First-principles data

Formula, System, Theory, Remark, E_vac − E_VBM [eV]
HfZrS4, sheet, LAK, -, 6.82
Mo2 S5 Se3 W2, "nanosheet, in-plane uniaxial ε = +1.2%, ⊥ shortest lattice translation", optB88-vdW, doubtful, 5.35
ordered Zr0.75Ti0.25S2, "nanosheet, same cell size and shape as HfZr3S8", r2SCAN, -, 6.75
PbBi2Se4, "sheet, +1% uniaxial strain in its plane, at right angles to a shortest lattice vector", HSE06@PBE, -, 6.28
Bi1 Sb1 Se3, "nanosheet, biaxial in-plane strain ε = -1.2%", LDA, doubtful, 5.85
PbTiBr6, "sheet, +1.6% uniaxial strain along a shortest lattice vector", HSE06, -, 7.18
ordered W0.5Mo0.5Se2, "nanosheet, in-plane uniaxial ε = +0.75%, ⊥ shortest lattice translation", SCAN, -, 5.43
S2 Sb2 Sn1 Te2, "nanosheet, biaxial in-plane strain ε = +4%", HSE06@PBE, doubtful, 5.48
Ga1 Te1, nanosheet, PBE0@PBE, -, 6.01
Hf1 S2, nanosheet, HSE06@PBE, -, 6.97
As2 Te3, "nanosheet, uniaxial ε = -0.75% along the shortest lattice translation", PBE, -, 4.57
CrPS4, "sheet, -1% biaxial strain in its plane", PBEsol, -, 5.58
GeNBr, sheet, PBEsol, -, 6.48
Pd1 Pt1 S4, nanosheet, PBE0@PBE, -, 7.16
Bi2 Mg1 Se4, "nanosheet, same cell size and shape as MgIn2Se4", PBE, -, 4.70
Bi2 Se1 Te2, "nanosheet, biaxial in-plane strain ε = -1%", PBEsol, -, 5.31
CaI2, sheet, r2SCAN+D3(BJ), -, 7.04
Sn2GeMgO4, "sheet, +0.8% uniaxial strain along a shortest lattice vector", PBEsol, doubtful, 4.63
Ga2 In2 Se3 Te1, "nanosheet, biaxial in-plane strain ε = +3%", PBEsol, doubtful, 5.55
Cr1 Mo1 O6, nanosheet, PBE, doubtful, 8.34
Na1 Sb1 Se1 Te1, "nanosheet, uniaxial strain of +2.4% parallel to the shortest primitive vector, no Poisson relaxation", PBEsol, -, 4.94
BiAs5Se2Te7, sheet, PBEsol, doubtful, 5.01
Bi4Sb2S9, sheet, PBEsol, -, 5.93
GeSb2Se2Te2, "sheet, -0.75% uniaxial strain along a shortest lattice vector", HSE06@PBE, doubtful, 6.14